Computed values

[ωB97X-D3(BJ)] gaseous Zr(MeCp)2Me(OMe)⁺, doublet, cation of: methoxo(methyl)bis(methylcyclopentadienyl)zirconium: Hirshfeld spin population on each methylcyclopentadienyl ligand = 0.01, Hirshfeld spin population on the methyl ligand = 0.81, Hirshfeld spin population on the methoxo ligand = 0.01